Calculated properties

beta-Ga2O3, H-Hf pair (H_i–Hf_Ga), charge 0, at a 6-fold site of Ga, Cs symmetry, local vibrational mode: the highest of 3 by PBEsol at r2SCAN's lattice → harmonic wavenumber (80-site cell, one k-point) 1465 cm-1
monoclinic HfO2 in P21/c, no. 14, N-N pair (N_O–N_O), charge +1, at a 3-fold site of O, C1 symmetry, local vibrational mode: the only one, mainly a stretch of N-N by HSE06 at r2SCAN's lattice (remark: its lab check passed, but had no case like this) → harmonic wavenumber 1167 cm-1
low-cristobalite SiO2(101) (single-silanol coverage: 4.9 nm⁻²), band of the antisymmetric deformation of SiH3 bonded to O (2 modes per cell) at the reacting site after the step Hf-O-H* + SiH3(NiPr2) → Hf-O-SiH3* + HNiPr2 (earlier: HfCl4 binds at O-H and loses Cl as HCl, then H2O replaces the grafted group's Cl with OH, releasing HCl (three times)), supercell cross-section 1.6 nm² by PBEsol (remark: such values missed their lab check in r2SCAN+rVV10; the product may have lower forms) → harmonic wavenumber (intensity-weighted mean) 908 cm-1
hafnon (HfSiO4), H-N pair (H_i–N_O), charge 0, C1 symmetry, local vibrational mode: the highest of 3, mainly a stretch of N-H by HSE06 at r2SCAN's lattice → harmonic wavenumber 3400 cm-1
bixbyite In2O3, N at an interstitial site, charge +2, C1 symmetry, local vibrational mode: the 3rd highest of 3, mostly of atoms other than the defect's N by RPBE at r2SCAN's lattice (remark: its lab check passed, but had no case like this) → harmonic wavenumber 722 cm-1
4H-SiC, N-N pair (N_i–N_i), 4H polytype, charge 0, C1 symmetry, local vibrational mode: the 2nd highest of 5 found about its light atoms, shared by the defect's N and N by PBEsol at r2SCAN's lattice → harmonic wavenumber 1239 cm-1
beta-Si3N4, Mg-Hf pair (Mg_Si–Hf_Si), charge -2, C1 but nearly Cs symmetry, local vibrational mode: the highest of 4, mostly of atoms other than the defect's Mg by RPBE at r2SCAN's lattice → harmonic wavenumber 1213 cm-1
otherwise H-saturated Si(110) surface, band of the Si-H stretch of SiH bonded to Ge and two Si (one mode per cell) at the reacting site after the step Cl* + H* → HCl(g) (at two bonded surface atoms (Si-Cl and Ge-H)), supercell cross-section 1.3 nm² by rev-vdW-DF2 (remark: the product may have lower forms) → harmonic wavenumber 2049 cm-1